Simulation summary

| Crystal | Symmetry | Case | Functional | Remark | Result | lab value |
|---|---|---|---|---|---|---|
| C8H10N2 | P21/c | at 8 GPa | rVV10 | - | hole effective mass m_h* harmonically averaged over directions 1.268 m0 | - |
| Al2Ga2N3P | Cm | - | LDA | - | N(E) within ~0.2 eV of E_F 0.030 states/eV per atom | - |
| LiVBr4 | P2/m | spins parallel | rVV10 | - | largest local magnetic moment (spin contribution) 1.923 μ_B; N(E) within ~0.4 eV of E_F 0.527 states/eV per atom; spin polarization around the Fermi energy 99.99 % | - |
| intermetallic MnRh2Ni6 | C2/m | - | TM | - | magnetic moment per atom 0.8 μ_B/atom | - |
| magnesium aluminum selenide MgAl2Se4 | Ima2 | C2 order | PET-OMat-S (machine-learned potential) | - | ΔE_f -0.9 eV per atom | - |
| intermetallic TiW2Mo3Co7 | R3m | - | PET-OMat-S (machine-learned potential) | without LO-TO splitting | ω_max(Γ) 372 cm⁻¹ | - |
| intermetallic Y2PdZn | P4/mmm | - | r²SCAN | - | Θ_D (elastic) 271.7 K | - |
| intermetallic MoAu2 | Immm | - | GGA-PBEsol | - | ΔE_f 0.3 eV per atom | - |
| zirconium cobalt nickel germanide ZrCo5NiGe6 | Cmm2 | -2% biaxial strain in the (010) plane | GGA-PBEsol | - | atomic volume 13 Å³/atom | - |
| intermetallic PdTl6 | P4/mmm | on the lattice of PdIn6 | GGA-PBEsol | - | calculated energy band gap 0.0 eV | - |
| CaV2O6 | C2/m | -1.5% uniaxial strain along [010], other dimensions held | GGA-PBEsol | - | calculated energy band gap 2.8 eV | - |
| TlSrO6Cl | P312 | - | MS2 | doubtful | hole effective mass m_h* harmonically averaged over directions 7.036 m0 | - |
| intermetallic TiNbCu4Al2 | P4/mmm | +2% biaxial strain in the (001) plane, other dimensions held | r²SCAN | doubtful | magnetic moment per atom 0.2 μ_B/atom | - |
| silver indium sulfide AgInS2 | Amm2 | - | AM05 | doubtful: it includes the strain energy of another functional's geometry | ΔE_f -0.3 eV per atom | - |
| intermetallic Er2Pt2In | P4/mbm | - | GGA-PBEsol | - | calculated energy band gap 0.0 eV | - |
| PdCuNa2K2S4 | Cm | - | HSE | - | N(E) within ~0.2 eV of E_F 0.230 states/eV per atom | - |
| Mo3S4Se2 | Cm | +3% biaxial strain in the (001) plane | HSE06+D3 | - | atomic volume 19 Å³/atom | - |
| intermetallic FeCo8 | I4/mmm | +0.8% uniaxial strain along [100] | MEAM (force field) | - | energy relative to the unstrained structure 0.514 meV atom⁻¹; applied uniaxial stress (σ > 0 for tension) 1.832 GPa | - |
| calcium gallium oxide Ca2Ga2O5 | Ima2 | -1.2% uniaxial strain along [010] | AK13 | - | calculated direct band gap 3.599 eV | - |
| baddeleyite-type TiO2 | P21/c | +2% uniaxial strain along [010] | r²SCAN | - | CBM effective mass 1.71 m0 | unstrained TiO2 (anatase, I41/amd): electron mass 1 m_e (approximate) |
| copper cadmium gallium sulfide CuCd2GaS4 | Pmn21 | - | r²SCAN | - | lowest photon energy hν with α ≥ 10 μm⁻¹ 2.668 eV; reflectance (589 nm) 21.43 %; index of refraction n for 589 nm light 2.713; index of refraction n for 193 nm light 2.219; k (193 nm) 1.531 | - |
| intermetallic YPd2Al | P63/mmc | +1% biaxial strain in the (0001) plane | GGA-PBEsol | - | atomic volume 18 Å³/atom | - |
| Ta5Al | Cmmm | - | MACE-MPA-0 (machine-learned potential) | - | G_Hill 51.14 GPa; VRH Young's modulus 140.5 GPa; polycrystalline Poisson's ratio ν (Hill average) 0.374; longitudinal acoustic velocity (polycrystalline average) 4.175 km/s; transverse elastic wave velocity in the polycrystal 1.874 km/s; Θ_D (elastic) 241.4 K | - |
| GeSb2Se2Te2 | R-3m | at 1 GPa | r²SCAN | - | atomic volume 26 Å³/atom | - |
| strontium silver zinc arsenide Sr3Ag2Zn2As4 | P-3m1 | - | HSE | doubtful: it includes the strain energy of another functional's geometry | ΔE_f -0.8 eV per atom | - |
| CsInAs | C2/m | - | GGA-PBEsol | without LO-TO splitting | ω_max(Γ) 180 cm⁻¹ | - |
| intermetallic CrRh4NiAl2 | P4/mmm | - | r²SCAN | doubtful | atomic volume 13 Å³/atom | - |
| barium aluminum zirconium oxide BaAl2ZrO6 | R32 | - | r2SCAN+rVV10 | - | ΔE_f -3.2 eV per atom | - |
| niobium vanadium oxide Nb3VO6 | P6322 | - | r²SCAN | - | calculated energy band gap 0.0 eV | - |
| intermetallic Co4Pt5Cu | P4/mmm | +2% biaxial strain in the (001) plane | LDA | - | atomic volume 13 Å³/atom | - |
| SiO2 | C2/m | - | r²SCAN | - | hole effective mass m_h* harmonically averaged over directions 2.064 m0; G_Hill 164.7 GPa; VRH Young's modulus 406.9 GPa; polycrystalline Poisson's ratio ν (Hill average) 0.235; longitudinal acoustic velocity (polycrystalline average) 10.81 km/s | SiO2 (amorphous): shear modulus 30 GPa (288 K, fibre), longitudinal speed of sound 5.97 km/s (293 K); SiO2 (amorphous, fused silica): Young's modulus 69 GPa (fiber), Poisson's ratio 0.167 |
| silver aluminum gallium telluride Ag4AlGa3Te8 | P1 | - | GGA-PBEsol | - | hole effective mass m_h* harmonically averaged over directions 0.628 m0 | - |